S-decorated O vacancy near the interface of amorphous HfO₂ on amorphous SiO₂, distance from interface 1 into the amorphous HfO₂: 1.2 Å by HISS (remark: one site in one model; a metastable level in HSE06; the defect moves or rebonds away from this site; includes a wider rearrangement of the stack; the same calculation in HSE06 missed its lab check) -> transition level above valence band of amorphous HfO2 (+4/+3) 3.73 eV
non-crystalline ZnSnO₃, reaction Zn-O + H2O → Zn-OH + H-O of one molecule with one Zn-O bond, lowest value found among bonds of this type by r2SCAN+rVV10 (remark: barely checked against measurements; a learned potential made the glass; probably about 0.2 eV too low, to judge by coupled cluster on molecules; the search is unsure in glasses with a metal; includes a lasting rearrangement of the glass) -> transition-state energy (relative to the free gas and the empty glass) -0.07 eV